First-principles data

* beta-Ga2O3 [C2/m], C on O's site next to Mg on Ga's site, charge +2, spin 1/2, on the O site with 3 Ga at a mean 1.91 Å and the Ga site with 6 O at a mean 2.00 Å, about C1 symmetry, nucleus: Ga with 3 O at 1.81 to 1.86 Å and 1 C at 2.01 Å, 2.01 Å from the atom with the most spin: DD-PBE0 on HSE06 geometries ⁶⁹Ga quadrupole coupling constant -37.3 MHz, net spin within the atom's Voronoi cell 0.017 electrons
* wurtzite gallium(III) nitride [P63mc], B_Ga-Mn_Ga pair, charge +1, spin 3/2, about C1 symmetry, nucleus: Ga with 4 N at 1.94 to 1.98 Å, 3.12 Å from the atom with the most spin: r2SCAN on HSE06 geometries ⁶⁹Ga quadrupole coupling constant 11.6 MHz, net spin within the atom's Voronoi cell 0.012 electrons